Calculated properties

Task: estimate the LAK on r2SCAN geometries result for a Zn atom (bonded to 4 O; 3.84 Å from the defect) (the lower in coupling of 2 such) at an O vacancy holding one H (charge -1; as H on metal; the missing O was bonded to 1 Ga and 2 Zn; nearest metals Ga at 1.5 Å, Zn at 1.5 Å, Zn at 1.9 Å, Zn at 3.1 Å and Zn at 3.2 Å) in amorphous Ga-Zn-O with Ga:Zn = 1:5 (remark: such values missed their lab check; a learned potential made the glass; it may ionize in a larger cell; metals trap two of the electrons, and in HSE06 such forms are almost never as stable as charge +1; the sign means little, as η is near 1).
Answer: ⁶⁷Zn NQCC (C_Q) 21.5 MHz

Task: estimate the HSE06 on r2SCAN geometries result for a Zn atom (bonded to 4 O; 3.42 Å from the defect) at an O vacancy holding two H (charge 0; as two H on metals; the missing O was bonded to 1 Ga and 2 Zn; nearest metals Ga at 1.8 Å, Zn at 2.0 Å, Zn at 2.1 Å, Zn at 2.8 Å and Zn at 3.7 Å) in amorphous Ga-Zn-O with Ga:Zn = 1:1 (remark: such values missed their lab check; a learned potential made the glass).
Answer: ⁶⁷Zn NQCC (C_Q) -12.7 MHz